First-principles data

clean (111) surface of platinum, surface Pt atom (bonded to 9 Pt, and to N of the adsorbate; 0.2 Å above the adsorbate-free surface's top heavy atom) beside reacted SiMe3(NHSiMe3) (split into C5H16NSi2 (on Pt) and CH3 (on Pt)), coverage 0.94 per nm² by RPBE ΔSCF on r2SCAN+rVV10 geometries (remark: its lab check passed, but had no case like this; other products may be lower) -> core-level Pt 4f7/2 binding energy (from the Fermi level, calibrated to one measured line) 71.19 eV, core-level Pt 4f7/2 binding-energy shift (relative to the substrate's own line) 0.13 eV